{"compound": "RbAgC2", "space_group": "P4/mmm", "method": "PBEsol+D3(BJ)", "calculated largest energy gap near the Fermi level [eV]": 2.569, "calculated ε(lowest unoccupied) − ε(highest occupied) [eV]": 2.569}
{"compound": "InNiSb", "space_group": "F-43m", "system": "(110) slab, film thickness 10.9 Å", "method": "SG4", "E_vac − EF [eV]": 4.33}
{"compound": "NiZn2Al6", "space_group": "P-62m", "system": "(10-10) slab, film thickness 6.0 Å", "method": "DFT-PBEsol", "electronic DOS in a window of about ±0.2 eV centered on the Fermi energy [states/eV per atom]": 0.394}
{"compound": "CaZn2Sn2", "space_group": "I4/mmm", "system": "(100) slab, film thickness 4.5 Å", "method": "WC", "electronic DOS in a window of about ±0.2 eV centered on the Fermi energy [states/eV per atom]": 0.335}
{"compound": "Mg2MnCl6", "system": "substitutional sulfur on the chlorine site (next to 1 Mg and 2 Mn) in a sheet, on 1 of 18 sublattice sites", "method": "vdW-DF-cx", "remark": "doubtful", "EA [eV]": 5.97}
{"compound": "Sc2As", "space_group": "P-62m", "system": "neutral C interstitial, 27-atom cell, Sc-rich", "method": "DFT-r2SCAN", "formation energy [eV]": 0.36}
{"compound": "ordered ZnSn0.5Si0.5N2", "space_group": "Pmn21", "method": "DFT-HSE06", "calculated largest energy gap near the Fermi level [eV]": 2.579, "calculated ε(lowest unoccupied) − ε(highest occupied) [eV]": 2.579}
{"compound": "ordered TaW4.5Mo0.5", "space_group": "P-3m1", "system": "(10-10) slab, film thickness 3.9 Å", "method": "PBEsol+DMFT", "largest lasting magnetic moment of any d shell in the paramagnetic regime [Bohr magnetons]": 0.074, "maximum instantaneous local moment of a d shell [Bohr magnetons]": 1.746, "quasiparticle mass enhancement factor m*/mb": 1.008}